DFT results

Within DD-PBE0 on HSE06 geometries, an interstitial Fe atom in sapphire (Al2O3) (charge -1, spin 1/2, about C1 symmetry, nucleus: Al with 6 O at 1.84 to 1.98 Å and 1 Fe at 2.26 Å, 2.26 Å from the atom with the most spin) (remark: this charge is never the stable one) is found to have a ²⁷Al quadrupolar coupling constant of -8.83 MHz and a local spin population from Voronoi analysis of 0.003 electrons.